Simulation summary

- KScSi [P4/nmm, #129]: DFT (r2SCAN) volumetric mass density 2.07 g/cm³, signed distance to the hull of all other phases (positive above) 213 meV/atom, cohesive energy per atom 3.55 eV per atom
- Cu2HgZn2 [I4/mmm, #139]: G₀W₀@r2SCAN hot-electron lifetime at 2 eV (G0W0) 21.7 fs, G0W0 electron inelastic mean free path at 2 eV 26.8 nm, G0W0 electron inelastic mean free path at 5 eV 5.3 nm, quasihole lifetime at 2 eV from one-shot GW 20.6 fs, hole IMFP at 2 eV (G0W0) 15.6 nm
- (116) Hf2Si3 surface [I-4m2, #119]: r2SCAN+rVV10 surface formation energy 2.05 J/m^2
- In2B3Se3 [P-1, #2]: DFT (r2SCAN) volumetric mass density 3.21 g/cm³, signed distance to the hull of all other phases (positive above) 55 meV/atom, cohesive energy per atom 4.25 eV per atom
- Tm2Mo2O7 [Cmc21, #36]: r2SCAN+U mean atomic volume 12.6 Å³ per atom
- Ga2SbAs [Pmn21]: r2SCAN+rVV10 bulk modulus B 63 GPa
- NaCu2SbSe4 [I-42m, #121]: hybrid DFT (HSE06) mean atomic volume 25.6 Å³ per atom
- Ca2TiSnSi2O10 [P-1, #2]: hybrid DFT (HSE06) (remark: without LO-TO splitting) top zone-centre optical mode 986 cm^-1
- CsGaP2 [P21/c, #14]: AMSET without the carriers' screening of phonons (r2SCAN's bands fitted to HSE06's, with spin-orbit coupling) hole mobility at 900 K (AMSET) 1 cm²/(V s), peak thermoelectric power factor (PF) for holes calculated with AMSET at 900 K 9.8 μW/(cm K²), AMSET-predicted Seebeck coefficient α at nh = 10¹⁹ cm⁻³ and T = 900 K 639 μV K⁻¹, peak p-type ZT at 900 K with an assumed lattice thermal conductivity 0.72, hole mobility μh at 900 K along the second-highest-mobility axis (AMSET) 2 cm²/(V s), inverse hole lifetime due to polar phonons in the impurity-free crystal at 900 K 409.8 per ps
- TaGeAs [P4/nmm]: DFT (r2SCAN) mean atomic volume 16.9 Å³ per atom
- Rb2Mo3O9(SeO3) [P31c]: DFT (r2SCAN) theoretical smallest direct gap 2.88 eV
- Rh3SbS6 [R3]: DFT (r2SCAN) volumetric mass density 5.69 g/cm³, signed distance to the hull of all other phases (positive above) 123 meV/atom, cohesive energy per atom 4.10 eV per atom, DOS at the Fermi level 0.27 per eV per atom
- CsAlSb4 [Pnma]: r2SCAN+rVV10 mean atomic volume 35.7 Å³ per atom
- skutterudite IrP3: DFT (r2SCAN) volumetric mass density 7.28 g/cm³, signed distance to the hull of all other phases (positive above) -125 meV/atom, cohesive energy per atom 5.07 eV per atom; vs observed: density 7.36 g/cm³ (skutterudite, 298 K, X-ray density)
- In5AsP4 [Cmc21, #36]: r2SCAN+rVV10 bulk modulus B 68 GPa
- Ca4AgO5 [I4/m, #87]: DFT (r2SCAN) (remark: the magnetic order is undecided) magnetic moment 0.02 μB per atom